aluminum trichloride [R-3c, no. 167] by DFT-r2SCAN -> mass per unit volume 2.718 g/cm³, ⟨dNN⟩ 2.342 Å, lattice parameter along the a axis 5.940 Å, c-axis lattice parameter 15.99 Å, average distance between Al and its 6 nearest neighbours 2.342 Å [observed: AlCl3 (C2/m): density = 2.44 g/cm³ (given as relative density)]
Cs3TaO2S2 [Imm2] by DFT-PBEsol -> mass per unit volume 3.932 g/cm³, ⟨dNN⟩ 2.402 Å, lattice parameter along the a axis 6.616 Å, b 10.87 Å, c-axis lattice parameter 7.936 Å, average of the 2 shortest interatomic distances from the Ta site 1.816 Å
Pb1 Se4 Zn3 [P-43m, no. 215] by DFT-HSE06 -> mass per unit volume 5.535 g/cm³, ⟨dNN⟩ 2.563 Å, lattice parameter along the a axis 5.998 Å, average of the 3 shortest interatomic distances from the Se site 2.519 Å
Cu1 In1 La2 Si2 [P-6m2, no. 187] by DFT-r2SCAN -> mass per unit volume 5.988 g/cm³, ⟨dNN⟩ 2.732 Å, lattice parameter along the a axis 4.321 Å, c-axis lattice parameter 8.786 Å, average of the 3 shortest interatomic distances from the In site 2.495 Å